r2SCAN meta-GGA predicts that the TiAu4(110) surface (I4/m) has a WF of 4.98 eV.

G0W0 from r²SCAN (with r²SCAN's spin-orbit coupling added) predicts that BaHgIn2Te4 (P4/nbm) has a calculated min. direct gap (G0W0, incl. SOC) of 0.91 eV and a calculated direct QP gap minus fundamental QP gap (G_0W_0, SOC included) of 0.00 eV.